Simulation summary

B3LYP-D4/C-PCM gives Si–Si bond scission by NH₂O⁻ in water for the silicon model cluster SiH(SiH₃)F–SiH₃ (microsolvated by 3 extra waters, 1 mol/L etchant, associative route) (remark: this method missed its lab check) a rise in G at 25 °C evaluated between the same two points as the ωB97M-V barrier of 61.6 kJ mol⁻¹.
optB86b-vdW on r2SCAN geometries predicts that the point defect Bi_Ti in Al₃Ti (space group I4/mmm) (remark: not checked against measurements) has a solution energy of Bi relative to bulk Bi and bulk Ti of 3.87 eV.
LAK on r2SCAN geometries predicts that an O atom (bonded to 2 Ga and 1 Zn; 3.86 Å from the defect) at interstitial H (charge -1; as H on metal; nearest metals Zn at 1.6 Å, Ga at 1.7 Å, Ga at 3.0 Å, Ga at 3.1 Å and Ga at 3.6 Å) in amorphous Ga-Zn oxide (Ga:Zn = 5:1) (remark: such values missed their lab check; a learned potential made the glass; usually not the lowest form at this charge) has an electric quadrupole coupling constant C_Q of the O-17 nucleus of 3.83 MHz.
r2SCAN on HSE06 geometries gives the Fe_Ga–Beᵢ complex in wurtzite GaN (charge +2, spin 5/2, about Cs symmetry, nucleus: Fe with 4 N at 1.95 to 2.10 Å, part of the defect and with the most spin) (remark: transition-metal guests' couplings missed their lab check; the orbital term is left out, and may be large) a ⁵⁷Fe isotropic HFC constant of -10.3 MHz and an anisotropic ⁵⁷Fe hyperfine coupling constant b (A∥ = a + 2b) of -0.20 MHz.
rev-vdW-DF2 predicts that SiF₃ adsorbed on Si-terminated MnP-type RhSi(011) (axes b < a < c) precovered with 15.2 Si per nm² (1.58 nm² of surface per periodic cell) has a shortest bond between an Si atom of the adsorbate and an Si atom of the surface of 2.34 angstrom and a fluorine–silicon bond length in the adsorbate of 1.60 angstrom.
harmonic transition-state theory on r2SCAN+rVV10//rev-vdW-DF2 predicts that the reaction HfNI* + H* → HfN* + HI* on Hf/N-terminated HfN(100) (remark: the same calculation in rev-vdW-DF2 missed its lab check on barriers; freeing the products takes more than this barrier; the path's real top is probably higher; only an estimate, as no saddle converged; a reactant or product has no intact minimum) has a lg(kf/s⁻¹) at 200 °C, site-normalised, unit coverages of -18.7, a lg(kf/s⁻¹) at 300 °C, site-normalised, unit coverages of -13.3 and a lg(kf/s⁻¹) at 400 °C, site-normalised, unit coverages of -9.5.
HSE06 hybrid DFT gives the N_O–Vac_Ga complex in β-Ga₂O₃ (space group C2/m) (Ga site: 4-fold O coordination, mean distance 1.84 Å, O site: 3-fold Ga coordination, mean distance 1.87 Å, net moment 1 μB (q = +1) and 2 μB (q = 0), metastable geometry for q = +1) (remark: it has rearranged away from the named sites; the same atoms are lower as another defect; one charge is never the lowest (negative U); one vibration describes it poorly; from an extrapolated curve; such barriers missed their lab check, and real ones can be far lower) a classical barrier for electron capture at charge state +1 (configuration-coordinate diagram) of 0.88 eV and an electron capture barrier from Marcus theory (initial charge state +1) of 0.23 eV.
harmonic transition-state theory on r2SCAN+rVV10//rev-vdW-DF2 gives Rh(cyclo[C(CHCH₃)CHCHCHCH])(cod)* → Rh(cod)* + cyclo[C(CHCH₃)CHCHCHCH]* on Rh(111) (cod: 1,5-cyclooctadiene) (remark: the same calculation in rev-vdW-DF2 missed its lab check on barriers; an adsorbate's ring lies on the surface, and has nearly left its metal; the slab's lower magnetic state isn't used) a log₁₀ of the forward rate constant kf (s⁻¹) at 200 °C of 12.9, a log₁₀ of the forward rate constant kf (s⁻¹) at 300 °C of 13.0 and a log₁₀ of the forward rate constant kf (s⁻¹) at 400 °C of 13.0.
harmonic transition-state theory on r2SCAN+rVV10//rev-vdW-DF2 predicts that HCOO(ads) → CO₂(ads) + H(ads) on the Ir(100) surface (remark: the same calculation in rev-vdW-DF2 missed its lab check on barriers) has a log₁₀ of the forward rate constant kf (s⁻¹) at 200 °C of 5.8, a log₁₀ of the forward rate constant kf (s⁻¹) at 300 °C of 7.0, a log₁₀ of the forward rate constant kf (s⁻¹) at 400 °C of 7.8 and a log10 of the reverse rate constant in s⁻¹ at 300 °C, per site at unit coverages of 5.2.
r2SCAN+rVV10 predicts that the reaction HF(g) → HF(surface, split or whole) on rutile-type SnO₂(110) slab with 3.1 HF per nm² adsorbed on its originally bare surface (simulation cell with a 1.29 nm² cross-section parallel to the surface) (remark: not checked against measurements; sensitive to the slab's thickness) has a coverage-averaged reaction energy, 0 → this coverage of -2.21 eV and a mean differential reaction energy over the coverage step from 2.3 per nm² to this coverage of -1.98 eV.
r2SCAN meta-GGA predicts that an O atom (bonded to 3 Ga; to 2 Ga without the defect; 3.47 Å from the defect) at an O vacancy (charge 0; the missing O was bonded to 3 Ga; nearest metals Ga at 1.4 Å, Ga at 1.7 Å, Ga at 2.0 Å, Ga at 3.3 Å and Ga at 3.7 Å) in a-InGaZnO (In:Ga:Zn = 1:4:1) (remark: not checked against measurements; a learned potential made the glass; includes a lasting rearrangement of the glass; with the core hole its sign may differ) has an initial-state O 1s core-level binding energy shift relative to the O average in the defect-free film of 0.72 eV and an initial-state O 1s core-level binding energy shift relative to the same atom in the defect-free structure of 0.85 eV.
PBEsol on HSE06 geometries predicts that the Ba_Hf–Vac_O complex in monoclinic HfO₂ (space group P2₁/c) (charge -1, spin 1/2, on the O site with 3 Hf at a mean 2.08 Å, about C1 symmetry, nucleus: O with 4 Hf at 2.17 to 2.27 Å, 2.19 Å from the atom with the most spin) has an isotropic hyperfine parameter a for ¹⁷O of -22.1 MHz, an anisotropic part b of the ¹⁷O hyperfine interaction (A∥ = a_iso + 2b) of -5.49 MHz, a ¹⁷O NQCC of 0.50 MHz and a spin-up minus spin-down electron count in the atom's Voronoi cell of 0.093 electrons.
r2SCAN meta-GGA gives an In atom (bonded to 6 O; 3.78 Å from the defect) at an O vacancy (charge 0; the missing O was bonded to 1 Ga and 3 Zn; nearest metals Ga at 1.6 Å, Zn at 1.7 Å, Zn at 1.9 Å, Zn at 2.4 Å and Zn at 3.4 Å) in a-InGaZnO (In:Ga:Zn = 2:1:3) (remark: not checked against measurements; a learned potential made the glass; with the core hole its sign may differ) an initial-state In 1s core-level binding energy shift relative to the In average in the defect-free film of -0.23 eV and an initial-state In 1s core-level binding energy shift relative to the same atom in the defect-free structure of 0.01 eV.
r2SCAN+rVV10 gives a shorted capacitor of polar (Pca21) Hf0.5Zr0.5O2 (111) between Ru(0001) electrodes (6 cation planes thick, ordered alloy, hcp Ru strained to fit the film, abrupt single-domain model, polarization counted from cubic fluorite, with Zr in place of all the outermost cations at its top interface, polarized away from the top interface) (remark: not checked against measurements) a Pz(film center)/Pz(bulk) of 109 %.
r2SCAN+rVV10 predicts that a Cl atom (bonded to Ta of the surface; one of 2 alike) of reacted GeCl4 (split into Cl2Ge (on Ta) and 2 × Cl (on Ta)) on uncovered, distorted (100) face of TaN in its cubic phase (0.65 nm⁻² coverage) (remark: the thin slab distorts; the surface is metastable, as it has a lower form; other products may be lower) has a distance from adsorbate Cl to the bonded surface Ta atom of 2.39 angstrom and a height along the surface normal, measured from the adsorbate-free slab's topmost heavy atom of 1.8 angstrom.
r2SCAN+rVV10//rev-vdW-DF2 gives CH₃O on RuAl(110) with mixed Al/Ru termination (1.01 nm² of surface per periodic cell) (remark: not checked against measurements; the slab's lower magnetic state isn't used) an average formation energy per adsorbate at a coverage of 1.0 nm⁻², relative to gas-phase CH₄, H₂O and H₂ of 0.21 eV, an average formation energy per adsorbate at a coverage of 3.0 nm⁻², relative to gas-phase CH₄, H₂O and H₂ of 0.23 eV, an average formation energy per adsorbate at a coverage of 3.9 nm⁻², relative to gas-phase CH₄, H₂O and H₂ of 0.21 eV, an average formation energy per adsorbate at a coverage of 5.9 nm⁻², relative to gas-phase CH₄, H₂O and H₂ of 0.21 eV, an average formation energy per adsorbate at a coverage of 7.9 nm⁻², relative to gas-phase CH₄, H₂O and H₂ of 0.28 eV and an average formation energy per adsorbate at a coverage of 8.9 nm⁻², relative to gas-phase CH₄, H₂O and H₂ of 0.42 eV.